Calculated properties

Formula & Space group & Functional & Tuned short-range exact-exchange mixing parameter [%] & Spread Ω of the Wannier function used in the optimal tuning [Å²] \\
\hline
CuHgSI & Pna21 & an optimally tuned hybrid (PBE-based) & 26.9 & 0.69 \\